{"formula": "atomic H adsorbed on Al/Ni-terminated NiAl(110) precovered with 7.5 Al(CH3) per nm²", "case": "0.94 nm² surface supercell", "xc": "rev-vdW-DF2", "d(H_ads–Ni_surf), shortest [Å]": 1.68}
{"formula": "adsorbed H atom on the bare (111) surface of nickel", "case": "adsorbate surface density 1.20 × 10¹⁸ m⁻²", "xc": "vdW-DF2", "length of the shortest adsorbate-to-surface H-Ni bond [Å]": 1.73}